DFT-r2SCAN run on Ba₄Zn₅As₂O₆ in I4/mmm finished: net magnetization = 0.00 μB per atom
DFT-r2SCAN run on Bi₁₂ThO₂₀ in I23 finished: net magnetization = 0.00 μB per atom
rev-vdW-DF2 run on GeTe₃I₂ in R3̄m finished: net magnetization = 0.00 μB per atom
r2SCAN+rVV10 run on HgInSbTe in R3m finished: net magnetization = 0.00 μB per atom
DFT-PBEsol run on ZrCrB4 in Cmmm finished: net magnetization = 0.00 μB per atom
DFT-r2SCAN run on ordered Ba₀.₅Sr₀.₂₅Ca₀.₂₅ in Fm3̄m finished: net magnetization = 0.00 μB per atom
r2SCAN+rVV10 run on KBiTe in P4/nmm finished: net magnetization = 0.00 μB per atom
DFT-HSE06 run on Mg2TiS4 in Cmmm finished: net magnetization = 0.00 μB per atom
DFT-r2SCAN run on TiNi₂Si₂ in I4/mmm (remark: the magnetic order is undecided) finished: net magnetization = 0.07 μB per atom
r2SCAN+rVV10 run on Hf₂Zr₂C₃Cl₂ in P3̄m1 finished: net magnetization = 0.00 μB per atom
PBE+D3 run on LiTa₂Se₄ in P3̄m1 finished: net magnetization = 0.00 μB per atom
DFT-r2SCAN run on Ra2CuZn in R3m finished: net magnetization = 0.00 μB per atom